Within r2SCAN+rVV10, MoCl5 adsorbed on (101) surface of α-cristobalite SiO2 with an areal chlorine density of 4.9 nm⁻² (A = 1.63 nm² per cell) is found to have a closest Mo···Cl contact, Mo of the molecule to Cl of the surface of 3.36 angstrom and a Bader charge of the adsorbate of -0.01 e.
Dimethylbis(methylcyclopentadienyl)hafnium adsorbed on a full inhibitor layer of butanethiol (bound by BuSH → C4H9S* + ½ H2; 5.7 per nm²), less one molecule per cell, on Ru (0001), bare (1.57 nm² supercell, gas pressure 10 Pa) was studied in transition-state theory on optB88-vdW//r2SCAN+rVV10 (remark: not checked against measurements; with estimated vibrations), where its log10 of the equilibrium fractional coverage by the intact molecule at 250 °C, ignoring reactions equals -6.3.
Within ωB97M-V//r2SCAN+rVV10, tetrakis(dimethylamido)hafnium adsorbed on monoclinic HfO2(001) (aminated, bridging NH2: 3.8 nm⁻², bridging OH: 3.8 nm⁻²) (A = 1.06 nm² per cell) (remark: not checked against measurements; crowded by its periodic images; the slab has a lower form) is found to have an energy change on adsorption of the intact molecule (negative if bound) of -1.86 eV.
Within transition-state theory on optB88-vdW//r2SCAN+rVV10, the reaction O-H* + MoO2(acac)2 → O-MoO2(acac)* + Hacac (MoO2(acac)2 = bis(acetylacetonato)dioxomolybdenum) at a full inhibitor layer of aniline (bound by aniline + OH* → C6H6N* + H2O; 4.5 per nm²), less one molecule per cell, on amorphous Al2O3 with 7.2×10¹⁴ OH/cm² (1.11 nm² supercell, gas pressure 10 Pa) (remark: not checked against measurements; a higher saddle may lie on the way; crowded by its periodic images; from a constrained structure, not a true saddle; one patch of a glass that a learned potential made; the slab has a lower form; the top may be a constrained point on the way into the layer; with estimated vibrations) is found to have a log10 of the forward rate constant from the adsorbed state (s⁻¹) at 250 °C of -24.6.
Within transition-state theory on optB88-vdW//r2SCAN+rVV10, bis(N,N'-diisopropylacetamidinato)manganese adsorbed on Cu (111), bare (A = 1.48 nm² per cell) (remark: not checked against measurements; crowded by its periodic images; the adsorbed molecule has a nearly broken bond) is found to have an Arrhenius Ea for molecular desorption at 250 °C of 2.13 eV, a base-10 logarithm of the rate constant for desorption of the intact molecule in s⁻¹ at 150 °C of -2.8, a base-10 logarithm of the rate constant for desorption of the intact molecule in s⁻¹ at 250 °C of 2.0, a base-10 logarithm of the rate constant for desorption of the intact molecule in s⁻¹ at 350 °C of 5.3 and a base-10 logarithm of the rate constant for desorption of the intact molecule in s⁻¹ at 450 °C of 7.6.
The reaction Hf(NMe2)4 → Hf(NMe2)3* + NMe2* (Hf(NMe2)4 = tetrakis(dimethylamido)hafnium) at a full inhibitor layer of butanal (bound by butanal → C4H7O* + ½ H2; 5.4 per nm²) on Pt (111), bare (A = 1.67 nm² per cell) was studied in optB88-vdW//r2SCAN+rVV10 (remark: not checked against measurements; from a constrained structure, not a true saddle; the reference layer relaxed to a lower form), where its transition-state level, with the zero of energy at the separated reactants equals 3.29 eV, its activation energy from the adsorbed state equals 4.10 eV and its TS energy on the inhibited surface relative to that on the uninhibited surface, each at its best site equals 5.95 eV.
The reaction O-H* + MoO2(acac)2 → O-MoO2(acac)* + Hacac (MoO2(acac)2 = bis(acetylacetonato)dioxomolybdenum) on TiN(111), with a full layer of O in the places of the next N, and H on one O in three (1.62 nm² cell) was studied in rev-vdW-DF2//r2SCAN+rVV10 (remark: r2SCAN+rVV10 missed its lab check on barriers; a structure isn't fully relaxed; includes a rearrangement of the surface; other bonds change too; the path was followed in a higher electronic state), where its activation energy from the adsorbed state equals 1.45 eV.
Within transition-state theory on rev-vdW-DF2//r2SCAN+rVV10, the reaction Ru(dmpd)* + H2 → RuH* + Hdmpd on hydroxylated monoclinic ZrO2(-111), with 4.5 bridging OH per nm², carrying the product of O-H* + Ru(dmpd)2 → O-Ru(dmpd)* + Hdmpd (1.33 nm² supercell, gas pressure 10 Pa) (remark: not checked against measurements; includes a rearrangement of the surface; the precursor's own reaction is doubtful; with estimated vibrations) is found to have a log10 of the forward rate constant from the adsorbed state (s⁻¹) at 250 °C of 6.9.
The reaction Ru(EtCp)2 → Ru(EtCp)* + EtCp* (Ru(EtCp)2 = bis(ethylcyclopentadienyl)ruthenium) at a full inhibitor layer of butanethiol (bound by BuSH → C4H9S* + ½ H2; 6.1 per nm²), less one molecule per cell, on W (110), bare (1.48 nm² supercell, gas pressure 10 Pa) was studied in transition-state theory on rev-vdW-DF2//r2SCAN+rVV10 (remark: not checked against measurements; a structure isn't fully relaxed; from a constrained structure, not a true saddle; the final products' energy is unknown; the reference layer relaxed to a lower form; with estimated vibrations), where its log10 of the net turnover frequency in s⁻¹ at 150 °C, neglecting competing reactions equals -54.1, its log10 of the net turnover frequency in s⁻¹ at 250 °C, neglecting competing reactions equals -44.1 and its log10 of the net turnover frequency in s⁻¹ at 350 °C, neglecting competing reactions equals -37.3.
Within r2SCAN+rVV10, tricarbonyl(trimethylenemethane)ruthenium adsorbed on β-Si3N4(0001) slab with coverages of 6.0 nm⁻² for Si-H and 6.0 nm⁻² for NH (A = 1.50 nm² per cell) is found to have a closest C···H contact, C of the molecule to H of the surface of 2.50 angstrom and a Bader charge of the adsorbate of -0.02 e.
Within rev-vdW-DF2//r2SCAN+rVV10, the reaction Ru(chd)(CO)3 → RuC9H8O3* (in which its C bonds to the surface's O; Ru(chd)(CO)3 = tricarbonyl(1,3-cyclohexadiene)ruthenium) on disordered RuO2 layer on Ru(0001), with 3.8 OH per nm² (a model of ruthenium's native oxide) (1.57 nm² cell) (remark: not checked against measurements; its electronic state is in doubt; one patch of a glass that a learned potential made) is found to have an E(adsorbed products) − E(separated reactants) of -1.17 eV.
Within transition-state theory on rev-vdW-DF2//r2SCAN+rVV10, bis(ethylbenzene)molybdenum adsorbed on Co native oxide surface model: wurtzite CoO(0001), 5.7 OH/nm², all bridging (1.40 nm² supercell, gas pressure 10 Pa) (remark: not checked against measurements; this method nearly closes the oxide's gap) is found to have a log10 of the equilibrium fractional coverage by the intact molecule at 250 °C, ignoring reactions of -6.6.
Within rev-vdW-DF2//r2SCAN+rVV10, the reaction [C4H9S]* + Ru(tmm)(CO)3 → [C4H9S]Ru(tmm)(CO)2* + CO (Ru(tmm)(CO)3 = tricarbonyl(trimethylenemethane)ruthenium) at a full inhibitor layer of butanethiol (bound by BuSH + NH2* → C4H9S* + NH3; 3.4 per nm²), less one molecule per cell, on (NH2 + H)/Si(100)-(2×1) (1 NH2 and 1 H per dimer, all NH2 on the same side of the row) (A = 1.18 nm² per cell) (remark: not checked against measurements; an unconfirmed saddle) is found to have a transition-state level, with the zero of energy at the separated reactants of 1.31 eV and an activation energy from the adsorbed state of 1.86 eV.
Within transition-state theory on r2SCAN+rVV10, the reaction [C4H9O3P]H* + Ru(EtCp)2 → [C4H9O3P]Ru(EtCp)* + EtCpH (Ru(EtCp)2 = bis(ethylcyclopentadienyl)ruthenium) at a full inhibitor layer of butylphosphonic acid (bound by BuPO3H2 + OH* → PC4H10O3* + H2O; 3.4 per nm²), less one molecule per cell, on a-MoO3 with 4.1 OH/nm² (Mo native oxide model) (1.46 nm² supercell, gas pressure 10 Pa) (remark: not checked against measurements; may be too low, as electrons probably enter the slab's coarsely sampled conduction band; one patch of a glass that a learned potential made; the reference layer relaxed to a lower form; with estimated vibrations) is found to have an Arrhenius activation energy of the gaseous product's desorption step, 250 °C of 1.62 eV, a log10 of the product desorption prefactor in s⁻¹ (250 °C) of 18.7 and a log10 of the desorption rate constant of the gaseous product in s⁻¹ at 250 °C of 3.0.
The reaction MoO2Cl2 → MoO2Cl* + Cl* at a full inhibitor layer of pinacolborane (bound by HBpin → BC6H12O2* + ½ H2; 2.6 per nm²) on bare Mo(110) (1.54 nm² cell) was studied in r2SCAN+rVV10 (remark: not checked against measurements; the top may be a constrained point on the way into the layer), where its transition-state level, with the zero of energy at the separated reactants equals 0.06 eV.